DFT results

r²SCAN on HSE06 geometries run on cubic diamond (carbon), substitutional antimony atom, charge 0, spin 1/2, about C3v symmetry, nucleus: C with 4 C at 1.52 to 1.57 Å, 2.58 Å from the atom with the most spin, mean of 3 alike (remark: the cell is far too small for this state; in a test radical the isotropic part was over 25% off the all-electron value) finished: A_iso(¹³C) = 32.1 MHz, dipolar ¹³C hyperfine coupling constant T (A∥ = a_iso + 2T) = -0.16 MHz
r²SCAN on HSE06 geometries run on 4H-SiC in P63mc, Mg on Si's site next to Si on C's site, 4H polytype, charge +1, spin 1/2, on the hexagonal site of Si and the quasi-cubic site of C, about Cs symmetry, nucleus: C with 4 Si at 1.88 to 1.90 Å, 3.24 Å from the atom with the most spin, mean of 2 alike (remark: this charge is never the stable one; in a test radical the isotropic part was over 25% off the all-electron value) finished: A_iso(¹³C) = 27.1 MHz, dipolar ¹³C hyperfine coupling constant T (A∥ = a_iso + 2T) = 6.61 MHz
DD-PBE0 on HSE06 geometries run on β-trisilicon tetranitride, substitutional carbon impurity at the silicon site neighboring a substitutional germanium impurity at the silicon site, charge +1, spin 1/2, about C1 symmetry, nucleus: C with 3 N at 1.38 to 1.40 Å, part of the defect, 2.55 Å from the atom with the most spin finished: A_iso(¹³C) = 0.23 MHz, dipolar ¹³C hyperfine coupling constant T (A∥ = a_iso + 2T) = 0.82 MHz, spin density integrated over the atom's Voronoi cell = -0.001 electrons